[EAM (force field)] Cu4Pt (space group I4/m): second-order elastic constant C44 = 85.36 GPa, isotropic Poisson ratio (VRH) = 0.339, polycrystalline longitudinal sound velocity = 4.242 km s⁻¹, transverse sound velocity vt of the polycrystalline aggregate = 2.095 km s⁻¹, elastic Debye temperature θD = 308.2 K
[SevenNet-l3i5 (machine-learned potential)] Na6OTe2 (space group P-3m1): second-order elastic constant C44 = 14.98 GPa, isotropic Poisson ratio (VRH) = 0.252, polycrystalline longitudinal sound velocity = 3.723 km s⁻¹, transverse sound velocity vt of the polycrystalline aggregate = 2.144 km s⁻¹, elastic Debye temperature θD = 246.1 K
[PET-MAD-S 1.6 (machine-learned potential)] As4CaMg5 (space group P-3m1): second-order elastic constant C44 = 31.80 GPa, isotropic Poisson ratio (VRH) = 0.255, polycrystalline longitudinal sound velocity = 5.299 km s⁻¹, transverse sound velocity vt of the polycrystalline aggregate = 3.040 km s⁻¹, elastic Debye temperature θD = 357.6 K
[DFT-PBEsol] chalcopyrite BCuSe2 (space group I-42d): second-order elastic constant C44 = 66.14 GPa, isotropic Poisson ratio (VRH) = 0.279, polycrystalline longitudinal sound velocity = 5.428 km s⁻¹, transverse sound velocity vt of the polycrystalline aggregate = 3.005 km s⁻¹, elastic Debye temperature θD = 390.6 K